Computed values

rutile HfO₂, (001) plane strained biaxially by -1% by DFT (PBE) => static relative permittivity 27.4 [observed: unstrained HfO2 (phase not stated): static permittivity 25 (298 K)]
A-La₂O₃ by DFT (PBEsol) => static relative permittivity 26.2 [observed: static permittivity 30 (hexagonal)]
Ba₂ZrTiO₆ (space group Fm-3m) by DFT (PBE) => static relative permittivity 264.3
O3-NaCoO₂ by DFT (PBE) (remark: doubtful) => static relative permittivity 11.0
KLaO₂ (space group R-3m) by DFT-LDA => static relative permittivity 16.8
beta-Mg₃As₂ by DFT (PBEsol) (remark: doubtful) => static relative permittivity 23.5
MgSnO₂ (space group I4mm) by PBE+D3(BJ) => static relative permittivity 9.2
GaAlP2 (space group P3m1) by DFT (PBEsol) => static relative permittivity 11.5
β-Si₃N₄, (11-20) plane strained biaxially by +2.25% by DFT (PBEsol) => static relative permittivity 8.3 [observed: unstrained Si3N4 (P63/m): static permittivity 7.9 (ceramic, hot-pressed, at 10 GHz)]
GaAlAs₂ (space group P-4m2), (001) plane strained biaxially by -3% by DFT (PBEsol) (remark: doubtful) => static relative permittivity 13.3
LuCuNI (space group P3m1) by DFT (PBEsol) (remark: doubtful) => static relative permittivity 20.7
YScInN3 (space group P3m1) by DFT (PBEsol) => static relative permittivity 45.7